Computed values

We ran DFT-r2SCAN on Sr2Ni4Mg3Zn3 (P6/mmm) and found that its atomic volume is 18.5 Å3/atom.